First-principles data

| formula | symmetry | functional | result |
|---|---|---|---|
| ScTi3N4 | Cmmm | r²SCAN | width of the hyperbolic frequency range 0.00 eV; ⟨ε_2^inter⟩ (800–2500 nm) 9.8 |
| CuZn(SO4)2 | P2_1/c | r²SCAN+U | max. atomic-sphere spin moment m_s 0.75 Bohr magnetons; mean spin splitting ⟨ΔE_s⟩ of the filled bands (topmost 1 eV) 0.017 eV; average spin splitting within 1 eV above the conduction band minimum 0.001 eV; energy of the lowest competing magnetic order relative to the lowest altermagnetic order 0.0 meV per magnetic atom |
| BaIr4Ga6 | P-6m2 | r²SCAN | principal EFG component V_zz at the Ba site -8.34 ×10²¹ V/m²; EFG asymmetry parameter η at the Ba site 0.00; magnitude of the Ba quadrupole coupling constant 47.6 MHz; highest nuclear quadrupole resonance frequency of barium 23.8 MHz |
| HfCoRh4Zn2 | P4/mmm | r²SCAN | electronic density of states at the Fermi level N(E_F) 0.63 per eV per atom |
| KAuAsS3 | C2/m | r²SCAN+rVV10 shifted to the HSE06 gap | refractive index n at 13° from [100] (λ = 589 nm) 2.56; RI at 589 nm (14° from the c axis) 2.68; index of refraction along b at a wavelength of 589 nm 2.77 |
| V12Sn3Bi | Pmmm | r²SCAN | formation energy per atom -0.06 eV atom⁻¹ |
| NiNpMoO6 | P-31c | r²SCAN+U | electron effective mass 3.30 m_e |
| RhZn3 | I4/mmm | r²SCAN | incompressibility 150 GPa |
| YCuSnSe2S | Cmcm | r²SCAN | theoretical electronic band gap 1.48 eV |
| (NH4)2Zn2P6O18·8H2O | P-1 | r²SCAN+rVV10 | valence-band hole effective mass at an angle of 2° to a 3.8 m_e; hole mass m_h at 26° off the b-axis 26 m_e |
| Y3ReC3 | Cmcm | r²SCAN | avg. Bader vol. (Y) 14.8 Å³; avg. Bader vol. (Re) 22.6 Å³; avg. Bader vol. (C) 16.8 Å³ |
| SrGa2UBr8 | P2/m | r²SCAN+U | shortest U–Br distance 2.72 angstrom; shortest Ga–Br distance 2.86 angstrom; shortest Sr–Br distance 3.04 angstrom |
| Ca5Si3F | I4/mcm | r²SCAN | maximum ρλ over the transport axes 101 ×10⁻¹⁶ Ω m²; spin polarization of the current -85 % |
| EuAuP | P6_3/mmc | r²SCAN | principal EFG component V_zz at the Eu site -1.72 ×10²¹ V/m²; EFG asymmetry parameter η at the Eu site 0.00; magnitude of the Eu quadrupole coupling constant 37.7 MHz; highest nuclear quadrupole resonance frequency of europium 11.3 MHz; principal EFG component V_zz at the P site -6.37 ×10²¹ V/m²; EFG asymmetry parameter η at the P site 0.00 |
| Na3Bi2ScO6 | C2/m | r²SCAN shifted to the HSE06 gap | theoretical optical absorption onset relative to E_g 0.78 eV; photon energy hν at the 10 per micron onset of direct absorption 3.70 eV; direct absorption coefficient at 589 nm 0.00 per μm; ideal solar cell efficiency for a 0.5 μm thick absorber with direct absorption only 1.4 % |
| Ca5Pu3N8 | R-3m | r²SCAN | avg. Bader vol. (Ca) 12.2 Å³; avg. Bader vol. (Pu) 16.2 Å³; avg. Bader vol. (N) 15.9 Å³ |
| CsBiCdI6 | P312 | r²SCAN+rVV10 | theoretical electronic band gap 3.09 eV |
| tetragonal CaTiO3 perovskite | - | r²SCAN | average Ca Bader charge 1.62 e; average Ti Bader charge 2.34 e; average O Bader charge -1.32 e |
| Mg2Mn3ScS8 | C2/m | r²SCAN | magnitude of the Sc quadrupole coupling constant 7.13 MHz; highest nuclear quadrupole resonance frequency of scandium 1.53 MHz |
| LaIrC2 | Cc | r²SCAN | La 5d projected DOS at the Fermi level (states/eV per La atom) 0.18; La 4f projected DOS at the Fermi level (states/eV per La atom) 0.034; Ir 5d projected DOS at the Fermi level (states/eV per Ir atom) 0.19; C 2p projected DOS at the Fermi level (states/eV per C atom) 0.063 |
| Ca4Ag2AuIn | R-3m | r²SCAN | ε_2^inter(0.5 eV) 167; ε_2^inter(0.75 eV) 79; ε_2^inter(1 eV) 23; ε_2^inter(1.25 eV) 9.1; ε_2^inter(1.5 eV) 5.4; ε_2^inter(2 eV) 3.9 |
| Nb2InC | R-3m | r²SCAN | formation energy per atom -0.47 eV atom⁻¹ |
| La2Ni4AuSi3 | P-4m2 | r²SCAN | real part of the dielectric function at 633 nm -2.7; dielectric loss factor ε″ at 633 nm wavelength 19 |
| C8H8ClCuN2 | P-1 | r²SCAN+rVV10 | elastic stiffness constant C44 4.9 GPa; elastic stiffness constant C55 3.1 GPa; elastic stiffness constant C66 6.5 GPa; elastic stiffness constant C14 0.9 GPa; elastic stiffness constant C15 -1.3 GPa; elastic stiffness constant C16 -0.2 GPa |